Cs2SrF4 in I4/mmm, tetragonal was studied in HSE06, where its lowest optical phonon at the zone centre (negative if imaginary) equals 28.17 cm⁻¹.
MgAl4 in I4/m, tetragonal was studied in r2SCAN, where its resistivity from phonons at 300 K (in the basal plane) equals 3.987 μΩ cm, its resistivity from phonons at 300 K (along c) equals 3.469 μΩ cm, its electron-phonon coupling constant λ equals 0.430 and its electrons' mean free path at 300 K equals 18.46 nm.
MgZn2F6 in P-31m, trigonal (at 16 GPa) was studied in r2SCAN (remark: doubtful: two programs disagree under PBEsol), where its birefringence (extraordinary less ordinary index) equals -0.040.
Rb2Ag2SeTe in P-6m2, hexagonal ((10-10) biaxial strain, ε = -1%) was studied in PBEsol, where its lowest optical phonon at the zone centre (negative if imaginary) equals 39.26 cm⁻¹.
YZr3N4 in Cmmm, orthorhombic was studied in r2SCAN, where its density of states within about 0.2 eV of the Fermi level equals 0.267 states/eV per atom.
Al3P2As in Imm2, orthorhombic ((001) biaxial strain, ε = +1.6%) was studied in LDA, where its computed band gap equals 1.20 eV.
GeInSbSe in P3m1, trigonal (lattice fixed to that of GeGaSbSe) was studied in r2SCAN+D3(BJ), where its mean distance to the nearest neighbour equals 2.598 Å and its mean distance from the In site to its 4 nearest neighbours equals 2.609 Å.
Within r2SCAN, AgAuCuZn in Pmmm, orthorhombic is found to have a formation energy of -0.08 eV per atom.